Computed values

compound & case & functional & remark & shortest Si-O bond distance [Å] & longest Si–O bond [Å] & Si–N bond length to the adsorbate [Å] \\
\hline
dried amorphous SiO2, with strained, exposed Si and 1.4 free OH per nm² & surface Si atom (bonded to 4 O, and to N of the adsorbate; 1.0 Å below the adsorbate-free surface's top heavy atom) beside intact adsorbed Sn(NMe2)4, coverage 0.69 per nm² & r2SCAN+rVV10 & one small patch, and a learned potential made the glass; the surface is metastable, as it has a lower form & 1.67 & 1.78 & 1.90 \\